Calculated properties

Calculations on a surface N atom (bonded to 5 Ti, and to Hf of the adsorbate; 0.1 Å above the adsorbate-free surface's top heavy atom) beside the adsorbed product of the step HfCl4 → HfCl3* + Cl* on bare TiN(100) (coverage 0.86 per nm²) with r2SCAN+rVV10 (remark: the program warned about the relaxation's electronic state; the product may have lower forms) yield a shortest N-Ti bond distance of 2.10 Å, a maximum bond distance r_max(N–Ti) of 2.24 Å and a N–Hf bond length to the adsorbate of 2.02 Å.